Simulation summary

SiGeS2 in Cm | r2SCAN+D3(BJ)-ATM (remark: doubtful: it includes the strain energy of another functional's geometry) | energy of mixing ΔE_mix (reference states: SiS and GeS, both in space group Cmc21) 10.11 meV per atom